{"compound": "O2(ads) on Rh(100)", "method": "r²SCAN+rVV10//rev-vdW-DF2", "remark": "the same calculation in rev-vdW-DF2 missed its lab check on binding energies", "harmonic free energy of adsorption at 10 Pa (200 °C) [eV]": -0.70, "harmonic free energy of adsorption at 10 Pa (300 °C) [eV]": -0.46, "harmonic free energy of adsorption at 10 Pa (400 °C) [eV]": -0.22}
{"compound": "Al(CH3)3(ads) on Pt(111)", "method": "optB88-vdW//rev-vdW-DF2", "remark": "the same calculation in rev-vdW-DF2 missed its lab check on binding energies; a bond is so stretched that an adsorbate may be little more than its pieces", "harmonic free energy of adsorption at 10 Pa (200 °C) [eV]": -1.19, "harmonic free energy of adsorption at 10 Pa (300 °C) [eV]": -0.90, "harmonic free energy of adsorption at 10 Pa (400 °C) [eV]": -0.61}
{"compound": "1,5-cyclooctadiene adsorbed on Ir(100)", "system": "cod: 1,5-cyclooctadiene", "method": "rev-vdW-DF2", "remark": "this method missed its lab check on binding energies", "harmonic free energy of adsorption at 10 Pa (200 °C) [eV]": -1.43, "harmonic free energy of adsorption at 10 Pa (300 °C) [eV]": -1.13, "harmonic free energy of adsorption at 10 Pa (400 °C) [eV]": -0.83}
{"compound": "SiHCl3 on ZrSi2(021) (axes c < a < b), Si termination", "method": "r²SCAN+rVV10//rev-vdW-DF2", "remark": "the same calculation in rev-vdW-DF2 missed its lab check on binding energies", "harmonic free energy of adsorption at 10 Pa (200 °C) [eV]": 0.79, "harmonic free energy of adsorption at 10 Pa (300 °C) [eV]": 1.02, "harmonic free energy of adsorption at 10 Pa (400 °C) [eV]": 1.25}
{"compound": "surface-bound SiCl2F2 on (210)-oriented HfSi (silicon termination, axial lengths b < c < a)", "method": "optB88-vdW//rev-vdW-DF2", "remark": "the same calculation in rev-vdW-DF2 missed its lab check on binding energies", "harmonic free energy of adsorption at 10 Pa (200 °C) [eV]": 0.60, "harmonic free energy of adsorption at 10 Pa (300 °C) [eV]": 0.84, "harmonic free energy of adsorption at 10 Pa (400 °C) [eV]": 1.07}
{"compound": "Al(N(CH3)2)2(EtCp) adsorbed on Al-terminated NiAl(100)", "method": "RPBE//rev-vdW-DF2", "remark": "the same calculation in rev-vdW-DF2 missed its lab check on binding energies; an adsorbate's ring lies on the surface, and has nearly left its metal; some starts fell apart, so it may be short-lived", "harmonic free energy of adsorption at 10 Pa (200 °C) [eV]": 0.09, "harmonic free energy of adsorption at 10 Pa (300 °C) [eV]": 0.48, "harmonic free energy of adsorption at 10 Pa (400 °C) [eV]": 0.87}
{"compound": "NH3 adsorbed on Al/Cu-terminated θ-CuAl2(101)", "method": "RPBE//rev-vdW-DF2", "remark": "the same calculation in rev-vdW-DF2 missed its lab check on binding energies", "harmonic free energy of adsorption at 10 Pa (200 °C) [eV]": 0.64, "harmonic free energy of adsorption at 10 Pa (300 °C) [eV]": 0.86, "harmonic free energy of adsorption at 10 Pa (400 °C) [eV]": 1.08}
{"compound": "EtCpH adsorbed on Al-terminated Ni2Al3(10-11)", "system": "EtCpH: 1-ethylcyclopentadiene", "method": "rev-vdW-DF2", "remark": "this method missed its lab check on binding energies", "harmonic free energy of adsorption at 10 Pa (200 °C) [eV]": -0.56, "harmonic free energy of adsorption at 10 Pa (300 °C) [eV]": -0.26, "harmonic free energy of adsorption at 10 Pa (400 °C) [eV]": 0.03}
{"compound": "CH3CH2CH2N(CH3)CH3 adsorbed on Ni/Si-terminated NiSi(010) (axes b < a < c)", "method": "rev-vdW-DF2", "remark": "this method missed its lab check on binding energies", "harmonic free energy of adsorption at 10 Pa (200 °C) [eV]": 0.13, "harmonic free energy of adsorption at 10 Pa (300 °C) [eV]": 0.41, "harmonic free energy of adsorption at 10 Pa (400 °C) [eV]": 0.68}
{"compound": "CH3CHCH2 adsorbed on Al-terminated D023-ZrAl3(110)", "method": "r²SCAN+rVV10//rev-vdW-DF2", "remark": "the same calculation in rev-vdW-DF2 missed its lab check on binding energies", "harmonic free energy of adsorption at 10 Pa (200 °C) [eV]": 0.32, "harmonic free energy of adsorption at 10 Pa (300 °C) [eV]": 0.59, "harmonic free energy of adsorption at 10 Pa (400 °C) [eV]": 0.85}
{"compound": "MoO2Br adsorbed on Mo/Si-terminated tetragonal MoSi2(110)", "method": "optB88-vdW//rev-vdW-DF2", "remark": "the same calculation in rev-vdW-DF2 missed its lab check on binding energies", "harmonic free energy of adsorption at 10 Pa (200 °C) [eV]": -3.13, "harmonic free energy of adsorption at 10 Pa (300 °C) [eV]": -2.84, "harmonic free energy of adsorption at 10 Pa (400 °C) [eV]": -2.55}
{"compound": "cyclo[CH2CH2CH2CH2CH2CH2] adsorbed on Si/Ti-terminated C54-TiSi2(131) (axes a < b < c)", "method": "optB88-vdW//rev-vdW-DF2", "remark": "the same calculation in rev-vdW-DF2 missed its lab check on binding energies", "harmonic free energy of adsorption at 10 Pa (200 °C) [eV]": 0.28, "harmonic free energy of adsorption at 10 Pa (300 °C) [eV]": 0.51, "harmonic free energy of adsorption at 10 Pa (400 °C) [eV]": 0.74}
{"compound": "Al(N(CH3)2)Cl2 adsorbed on Al/Cu-terminated η2-CuAl(001) (axes b < c < a)", "method": "r²SCAN+rVV10//rev-vdW-DF2", "remark": "the same calculation in rev-vdW-DF2 missed its lab check on binding energies", "harmonic free energy of adsorption at 10 Pa (200 °C) [eV]": -1.44, "harmonic free energy of adsorption at 10 Pa (300 °C) [eV]": -1.15, "harmonic free energy of adsorption at 10 Pa (400 °C) [eV]": -0.87}